With PBEsol, we obtain for Al5P4Sb (I-4) a formation energy of -0.46 eV per atom.

With GAM, we obtain for MnNiSe3S (Cm) (remark: doubtful: it includes the strain energy of another functional's geometry) a formation energy of 0.02 eV per atom.

Calculations on Al3P2Sb (Imm2) with HSE06 yield a formation energy of -0.54 eV per atom.

Calculations on NiCu2Al (P4/mmm) with r2SCAN yield a formation energy of -0.29 eV per atom.

Calculations on HfPt2S3Se3 (Cm) with rVV10 yield a formation energy of -0.71 eV per atom.

Calculations on Sc2Co4MgZn (Amm2) with MACE-MPA-0 (machine-learned potential) yield a formation energy of -0.13 eV per atom.

With PET-OMat-S (machine-learned potential), we obtain for a two-dimensional crystal of HfTiSSe3 (C2/m) (1 layer) (remark: doubtful: it includes the strain energy of another functional's geometry) a formation energy of -1.26 eV per atom.

With r2SCAN, we obtain for Nb2Si (I4/mcm) a formation energy of -0.63 eV per atom.

Calculations on CoAsP (P21/c) with TPSS (remark: doubtful: it includes the strain energy of another functional's geometry) yield a formation energy of -0.42 eV per atom.

Calculations on Ga2Al2BAs5 (R3m) with PET-OMat-S (machine-learned potential) yield a formation energy of -0.20 eV per atom.

With OFR2, we obtain for Na2CdSiSe4 (I-4) (remark: doubtful: it includes the strain energy of another functional's geometry) a formation energy of -0.82 eV per atom.

With r²SCAN-L, we obtain for Zn3SiGe2P6 (C2) (remark: doubtful: it includes the strain energy of another functional's geometry) a formation energy of -0.27 eV per atom.